Computed values

At the r²SCAN+U level, Ti2Fe4O9 (No. 1) shows a ⟨q_Bader⟩(Fe) of 1.70 e, a ⟨q_Bader⟩(Ti) of 2.36 e and a ⟨q_Bader⟩(O) of -1.28 e. At the r2SCAN level, GaCu2NiY (No. 44) shows an E_f of -0.32 eV per atom. According to r2SCAN, PdGe2 (No. 58) has a principal component of the electric field gradient at the palladium site of -1.95 ×10²¹ V/m², a Pd quadrupolar asymmetry parameter ηQ of 0.08, an unsigned quadrupole coupling constant (QCC) of Pd of 31.1 MHz, a position of the highest-frequency peak in the palladium NQR spectrum of 9.32 MHz, a principal component of the electric field gradient at the germanium site of -9.95 ×10²¹ V/m² and a Ge quadrupolar asymmetry parameter ηQ of 0.62. At the r2SCAN level, Cu2RhSc6 (No. 71) shows a ⟨q_Bader⟩(Sc) of 1.20 e, a ⟨q_Bader⟩(Rh) of -3.12 e and a ⟨q_Bader⟩(Cu) of -1.77 e. According to r2SCAN, Ni5SrSb3 (No. 63) has an absorptive part of the interband relative permittivity at 3 eV of 6.8 and an absorptive part of the interband relative permittivity at 5 eV of 7.0. At the r2SCAN level, GaInSc2 (No. 123) shows a ⟨ε2^inter⟩ (800–2500 nm) of 28. At the r²SCAN+rVV10 level, K4Y3MnS8 (R-3m) shows a local magnetic moment on Mn of 4.01 μB. At the r2SCAN level, NdB2C2 (No. 127) shows a bulk modulus B0 of 178 GPa. At the r²SCAN+rVV10 shifted to the HSE06 gap level, SnHgK2S4 (No. 5) shows an index of refraction for b-polarized light (589 nm) of 2.21, a refractive index for 589 nm light polarised at an angle of 18° to the a-axis of 2.30 and a 589 nm refractive index for polarization 23° off the c-axis of 2.48. At the r2SCAN level, ScZrCo10 (Pmmm) shows a maximum ρλ over the transport axes of 13.8 ×10⁻¹⁶ Ω m² and a spin polarization of the current of 55 %. At the r²SCAN+rVV10 level, La2YAs3 (P-3m1) shows a ⟨q_Bader⟩(La) of 1.67 e, a ⟨q_Bader⟩(Y) of 1.84 e and a ⟨q_Bader⟩(As) of -1.72 e. According to r²SCAN+rVV10, LuCl3 (lutetium(III) chloride) (No. 148) has an electron effective mass m* of 1.90 m_0. At the r2SCAN level, ZrYSbO6 (No. 163) shows a C11 of 295 GPa, a C12 of 139 GPa, a C13 of 105 GPa, a C33 of 167 GPa, a C44 of 81.9 GPa and a C15 of 15.5 GPa. According to r²SCAN+rVV10, C11H11NO3S (No. 2) has a hole effective mass along [010] of 2.9 m_0. At the r²SCAN+rVV10 level, RbBeAs (C2/m) shows a hole effective mass along [010] of 0.15 m_0 and a hole eff. mass (5° from c) of 20 m_0. At the r2SCAN level, Ti2TaSn (Cmcm) shows a bulk modulus B0 of 144 GPa. At the r2SCAN level, the Mössbauer signal from 121Sb nuclei in Ni6Sr3Sb4As2 (No. 71) shows a chemical isomer shift of antimony with respect to InSb of 1.02 mm/s, an antimony nuclear quadrupole coupling e²Qq of -9.95 mm/s, a principal component of the electric field gradient at the antimony site of 22.7 ×10²¹ V/m² and a Sb quadrupolar asymmetry parameter ηQ of 0.15. According to r2SCAN, Y2Co2B2CN (P4mm) has an E_f of -0.80 eV per atom. According to r2SCAN, Pt2Rh5Ru2 (No. 2) has a Ru 4d PDOS at EF (states/eV/Ru atom) of 1.14, a Rh 4d PDOS at EF (states/eV/Rh atom) of 1.17 and a Pt 5d PDOS at EF (states/eV/Pt atom) of 0.73. According to r2SCAN, Pt2Te (P63/mmc) has a Bader volume averaged over Pt sites of 19.2 Å³ and a Bader volume averaged over Te sites of 20.3 Å³. According to r2SCAN, CuIrLa2Ge4 (No. 38) has an ωp of 3.44 eV, an RMS Fermi velocity of 5.27 ×10⁵ m/s, a ρ·λ of 23.5 ×10⁻¹⁶ Ω m², a smallest principal plasma frequency of 2.03 eV, a ħω_p (max) of 3.99 eV and a resistivity × MFP along the best axis of 18.1 ×10⁻¹⁶ Ω m². At the r2SCAN level, Pd2SmAs2 (No. 139) shows a ⟨q_Bader⟩(Sm) of 1.66 e, a ⟨q_Bader⟩(Pd) of -0.35 e and a ⟨q_Bader⟩(As) of -0.48 e. According to r2SCAN, IrTi8Si2 (No. 12) has a mean atomic volume of 16.0 Å^3/atom. According to r2SCAN, GaCuLa (No. 62) has a NN Cu–Ga separation of 2.54 Å and a NN La–Cu separation of 3.03 Å. At the r2SCAN level, Pt4Pd2La2P (No. 139) shows a La 5d PDOS at EF (states/eV/La atom) of 0.33, a La 4f PDOS at EF (states/eV/La atom) of 0.046, a Pd 4d PDOS at EF (states/eV/Pd atom) of 0.17, a Pt 5d PDOS at EF (states/eV/Pt atom) of 0.24 and a P 3p PDOS at EF (states/eV/P atom) of 0.16. At the r2SCAN level, Pt5ScB (No. 123) shows a calculated SOC-corrected band gap of 0.00 eV. According to r²SCAN+rVV10, CuBaS3 (No. 4) (remark: metallic, and in good metals electrons carry most of the heat) has a K/μ of 3.07, a speed of sound (longitudinal) of 4.06 km s⁻¹, a shear wave velocity of 1.94 km s⁻¹, a Debye sound velocity vD of 2.18 km s⁻¹, a Debye temperature TD of 225 K and a minimum lattice thermal conductivity of 0.53 W m-1 K-1. At the r2SCAN level, Ni8FeB2 (No. 12) shows an ωp of 2.41 eV, an RMS Fermi velocity of 1.75 ×10⁵ m/s, a ρ·λ of 17.1 ×10⁻¹⁶ Ω m², a smallest principal plasma frequency of 2.28 eV, a ħω_p (max) of 2.62 eV and a resistivity × MFP along the best axis of 14.8 ×10⁻¹⁶ Ω m². According to r2SCAN, Ru2Mo (No. 194) has an absorptive part of the interband relative permittivity at 0.5 eV of 138, an absorptive part of the interband relative permittivity at 0.75 eV of 91, an absorptive part of the interband relative permittivity at 1 eV of 90, an absorptive part of the interband relative permittivity at 1.25 eV of 77, an absorptive part of the interband relative permittivity at 1.5 eV of 71 and an absorptive part of the interband relative permittivity at 2 eV of 49. According to r2SCAN, AlPtTcTi (No. 216) has an electron effective mass m* of 0.45 m_0. According to r²SCAN+rVV10, Sn(SeO3)2 (stannic selenite) (No. 146) has a Bader volume averaged over Sn sites of 9.9 Å³, a Bader volume averaged over Se sites of 15.6 Å³ and a Bader volume averaged over O sites of 14.7 Å³. According to r²SCAN+U, AlCoLi4O6 (No. 5) has an electron effective mass along b of 4.9 m_0, an effective electron mass along a* of 11 m_0 and an electron m* (∥ c) of 22 m_0.